Simulation summary

Within r2SCAN, BaAl2Si2 in No. 139 is found to have a density of 3.57 g/cm³, an energy above competing phases of 12 meV/atom, a cohesive energy of 4.07 eV/atom and a states at Fermi level of 0.19 per eV per atom.
Rb2O in No. 136 (without spin polarization) was studied in PBE, where its formation energy equals -0.88 eV/atom. As measured, Rb2O (Fm-3m) has a formation enthalpy of -339 kJ/mol, or -1.171 eV/atom (298 K).